Simulation summary

1. Mo_Al near the a-Al2O3/a-InGaZnO4 interface, 0.6 Å into the amorphous Al2O3 from interface 2, at a site bonded to 4 O, Fermi level at the VBM of amorphous InGaZnO4, against bcc Mo and fcc Al: HISS (remark: one site in one model; includes a wider rearrangement of the stack; not converged with the cell's size; a hybrid's energy for a metal is a doubtful reference; not checked against measurements) formation energy for a defect charge of +2 -1.97 eV
2. trimolybdenum silicide in Pm-3n, cubic, V_Mo–P complex, P coordination: 6 Mo + 3 Si: r²SCAN (remark: rough, from a coarse k-mesh) defect relaxation volume -0.4 Å^3
3. substitutional C on an O site with added H near the amorphous Al2O3/amorphous InGaZn4O7 interface, in the amorphous InGaZn4O7, 6.6 Å away from interface 1: r²SCAN (remark: one site in one model; shallow levels aren't counted; the passivant doesn't stay bonded at the defect; includes a wider rearrangement of the stack; its depth differs with its charge) stable charge state q at EF = EV (amorphous InGaZn4O7) 7 e, stable charge state with the Fermi level at the conduction band minimum of a-InGaZn4O7 5 e
4. amorphous In-Zn-O with In:Zn = 1:2, O atom (bonded to 2 In and 2 Zn; 2.81 Å from the defect) at an O vacancy (charge +2; the missing O was bonded to 3 Zn; nearest metals Zn at 2.1 Å, Zn at 2.2 Å, Zn at 2.8 Å, Zn at 2.8 Å and Zn at 3.2 Å): HSE06 on r2SCAN geometries (remark: such values missed their lab check; a learned potential made the glass) ¹⁷O quadrupole coupling constant (C_Q) 5.37 MHz
5. α-phase Al2O3(0001) surface after hydroxylation, with an areal density of bridging OH of 15.3 nm⁻², reaction O-WCl4* + H2O → O-WCl3(OH)* + HCl (co-reactant's ligand exchange; following O-H* + WCl5 → O-WCl4* + HCl; the grafted W is bonded to one O of the surface), A = 1.37 nm² per surface cell: r2SCAN+rVV10 d_W-O (new bond, final state) 1.91 Å
6. amorphous indium gallium zinc oxide with an atomic ratio of In:Ga:Zn = 2:3:1, In atom (neighbours O at 2.09, 2.14, 2.15, 2.17 and 2.17 Å; nearest metal Zn at 3.09 Å; 6.31 Å from the defect) at an O vacancy holding one H (charge 0; as H on metal; the missing O was bonded to 1 In and 2 Ga; nearest metals Ga at 1.8 Å, Ga at 2.0 Å, In at 2.5 Å, In at 2.6 Å and Ga at 3.5 Å): LAK on r2SCAN geometries (remark: not checked against measurements; a learned potential made the glass; it may ionize in a larger cell; the isotropic part lacks core polarization; this form is never the stable one in HSE06) isotropic ¹¹⁵In HFCC 182 MHz, ¹¹⁵In hyperfine coupling tensor principal component (smallest in magnitude) 181 MHz, principal hyperfine parameter Aii of ¹¹⁵In (second largest in magnitude) 181 MHz, ¹¹⁵In hyperfine coupling tensor principal component (largest in magnitude) 183 MHz
7. zinc-blende SiGe, interstitial vanadium, an ordered alloy, charge +1, spin 2, about Td symmetry, nucleus: Si with 4 Ge at 2.38 to 2.46 Å and 1 V at 2.51 Å, 2.51 Å from the atom with the most spin, mean of 4 alike: DD-PBE0 on HSE06 geometries (remark: the ground state is unsure; a mean over unlike nuclei or directions; the isotropic part lacks core polarization) isotropic HFCC of ²⁹Si 8.59 MHz, silicon-29 dipolar hyperfine coupling constant (A∥ − A_iso)/2 0.44 MHz
8. monoclinic HfO2 in P21/c, interstitial Ni, net spin 1 μB at charge +1 and 0 μB at charge 0: HISS (remark: a lower electronic state was found; such values missed their lab check) reorganisation energy λ for q = +1, starting at the q = 0 equilibrium geometry 1.84 eV, reorganisation energy λ for q = 0, starting at the q = +1 equilibrium geometry 2.10 eV
9. monoclinic zirconium dioxide, Ni substitutional on Zr, charge -1, spin 1/2, about C1 symmetry, nucleus: Zr with 7 O at 2.05 to 2.30 Å, 3.8 Å from the atom with the most spin: PBEsol on HSE06 geometries spin density integrated over the atom's Voronoi cell -0.001 electrons
10. F_1 on Rh(111): RPBE (remark: not checked against measurements) E_ads (vs. isolated atom, negative = bound) -3.298 eV
11. amorphous In-Ga-O with In:Ga = 1:5, O atom (neighbours Ga at 1.84 Å (which has 4 O), Ga at 1.89 Å (4 O), In at 2.20 Å (5 O); 2.44 Å from the defect) at an O vacancy (charge +2; the missing O was bonded to 3 Ga; nearest metals Ga at 2.1 Å, Ga at 2.6 Å, Ga at 2.7 Å, Ga at 3.1 Å and Ga at 3.4 Å), smeared by 1 eV, energy axis anchored to the peak position measured for ZnO: r2SCAN with half a core hole (remark: not checked against measurements; a learned potential made the glass; includes a lasting rearrangement of the glass) σ_peak (O K-edge absorption, 1st of 4 peaks) 1.36 Mb, maximum cross-section σ_max of O K-edge absorption peak 2 of 4 1.03 Mb, O K-edge absorption cross section at the 3rd of 4 peaks 0.73 Mb, O K-edge absorption cross section at the 4th of 4 peaks 0.46 Mb
12. amorphous Ga-Zn oxide (Ga:Zn = 1:5), O atom (bonded to 2 Ga and 2 Zn; to 2 Ga and 1 Zn without the defect; 3.09 Å from the defect) at interstitial H (charge -1; as a hydroxyl; nearest metals Ga at 2.3 Å, Zn at 2.6 Å, Zn at 2.7 Å, Ga at 2.7 Å and Ga at 3.4 Å): r²SCAN (remark: not checked against measurements; a learned potential made the glass; metals trap two of the electrons, and in HSE06 such forms are almost never as stable as charge +1; without the cell's charged background, about 0.2 eV higher per unit of positive charge; with the core hole its sign may differ) initial-state O 1s core-level binding energy shift relative to the O average in the defect-free film 0.58 eV, initial-state ΔBE(O 1s) vs. the same atom without the defect -0.05 eV